According to optB88-vdW, Hf2TiAu9 (P-3m1) (remark: doubtful: it includes the strain energy of another functional's geometry) has a formation energy referenced to the Pm-3m phases of TiAu3 and HfAu3 of -4.099 meV per atom.